Calculated properties

Formula; Case; Functional; Remark; Result
amorphous In-Ga-O with In:Ga = 1:5; "H atom (of a hydroxyl; nearest O at 0.984 and 1.70 Å; its O has Ga at 1.98 Å (which has 5 O), In at 2.11 Å (4 O)) at interstitial H (charge -1; as a hydroxyl; nearest metals Ga at 2.4 Å, In at 2.6 Å, Ga at 2.6 Å, Ga at 2.9 Å and In at 3.2 Å)"; LAK on r2SCAN geometries; "such values missed their lab check, which had only other elements; a learned potential made the glass; metals trap two of the electrons, and in HSE06 such forms are almost never as stable as charge +1; includes a lasting rearrangement of the glass"; "²H quadrupolar coupling constant (C_Q) 0.228 MHz; asymmetry parameter η of the electric field gradient tensor 0.08"
an extra Zn atom in amorphous Nb2O5; Fermi level at mid-gap; r2SCAN meta-GGA; "not checked against measurements; a learned potential made the glass"; preferred charge state 2 e
amorphous SiO2 surface with 4.1 OH groups per nm²; band of the O-H stretch of weakly hydrogen-bonded OH bonded to Hf and Si (one mode per cell) at the reacting site before the step (O)2HfCl2* + H2O → (O)2HfCl(OH)* + HCl (earlier: HfCl4 binds at O-H and loses Cl as HCl, then the grafted group loses Cl as HCl to another O-H), 1.5 nm² supercell; r2SCAN+rVV10; "such values missed their lab check in r2SCAN+rVV10; one small patch, and a learned potential made the glass; rough for a hydrogen-bonded group"; ν_anh (Morse estimate) 3447 1/cm
clean NiO(100); etch step COF2(g) → COF (on 1 Ni and 1 O) + F (on 2 Ni), with the surface's Ni-O parted (COF2 breaking its C-F bond), surface unit cell of 1.38 nm²; r2SCAN+rVV10; no Hubbard U; zero-point energy correction to the reaction energy, from separated reactants to product 0.04 eV
bare Al(111); "band of the Al-O stretch of O bonded to Al and Mo (mixed with the Mo-O stretch of O bonded to Al and Mo; the lower in wavenumber of 2 such; one mode per cell) at the reacting site after the step MoO2Cl2 → MoO2Cl* + Cl*, 1.1 nm² cell"; DFT (PBEsol); "such values missed their lab check in r2SCAN+rVV10; the product may have lower forms"; harmonic frequency ω 506 1/cm
GaN(0001) with a 3:4 F:top-layer Ga ratio, after substitution of 3.8 N nm⁻² by 3 F apiece; reaction N(surface) + 3 HF(g) → 3 F(surface) + NH3(g), surface unit cell of 1.05 nm²; rev-vdW-DF2//r2SCAN+rVV10; "not checked against measurements; a rebuilt layer, which a real surface needn't reach; the polar slab has an unscreened field"; "coverage-averaged reaction energy, 0 → this coverage -2.22 eV; mean reaction energy between 2.9 nm⁻² and this coverage -1.69 eV"
single Cr adatom at a close-packed step of W(110); -; transition-state theory on RPBE with r2SCAN+rVV10's prefactor; "the same calculation in r2SCAN+rVV10 missed its lab check on barriers; functionals disagree on its spin"; "on-terrace surface-diffusion hopping rate per path at 25 °C 71000 s⁻¹; on-terrace surface-diffusion hopping rate per path at 100 °C 2.4e+06 s⁻¹; on-terrace surface-diffusion hopping rate per path at 250 °C 1.3e+08 s⁻¹; on-terrace surface-diffusion hopping rate per path at 400 °C 1.2e+09 s⁻¹"
orthorhombic (Pca2_1) Hf0.5Zr0.5O2(001) ferroelectric capacitor with Mo(110) electrodes at zero bias; 8 cation planes thick, ordered alloy, bcc Mo strained to fit the film, single domain, polarization counted from cubic fluorite, with In in place of all the outermost cations and 1/2 O removed for each outermost cation at its top interface, polarized away from the top interface, planes counted from the interface that the polarization points away from; r2SCAN+rVV10; "not checked against measurements; an interface reacted"; "mean Bader charge per cation in cation plane 7 2.66 e; mean Bader charge per cation in cation plane 8 2.35 e"
α-AlF3(11-20) slab; reaction AlI2* + F* + SiI4(g) → AlI3* + SiFI3(g) at a top Al atom (originally bonded to 5 F), surface unit cell of 1.39 nm²; r2SCAN+rVV10; "not checked against measurements; a state may be metastable"; reaction energy of the ligand's uptake 0.73 eV
an extra H atom in amorphous TaC; mean over cells; r2SCAN meta-GGA; "not checked against measurements; the glass itself settled at a site, which makes this unsure; a learned potential made the glass"; "zero-point shift in the most-stable-site solution energy relative to H2(g) 0.06 eV; zero-point energy correction to the activation energy for diffusion -0.03 eV"
gaseous Ti(NCO)4; name: tetrakis(isocyanato)titanium; binary-encounter-Bethe (BEB) theory on G0W0 levels//ωB97X-D3(BJ); not checked against measurements; "electron-impact total ionization cross section (TICS) at 100 eV 21.3 Å²; electron-impact total ionization cross section (TICS) at 200 eV 18.2 Å²; electron-impact total ionization cross section (TICS) at 500 eV 11.3 Å²; electron-impact total ionization cross section (TICS) at 1000 eV 7.03 Å²"
hydroxylated (001) surface of monoclinic HfO2 with 7.6 bridging OH groups per nm²; "surface Hf atom (bonded to 6 O, and to F of the adsorbate; 1.1 Å below the adsorbate-free surface's top heavy atom) beside intact adsorbed XeF2, 0.95 nm⁻² coverage"; PBEsol ΔSCF on r2SCAN+rVV10 geometries; "its lab check passed, but had no case like this; its calibration, in a metal, may not carry over; at best metastable, as a reacted form is lower; less sure for a transition metal in a compound"; BE(Hf 4f7/2) relative to E_vac of the surface prior to adsorption (single-line experimental calibration) 21.06 eV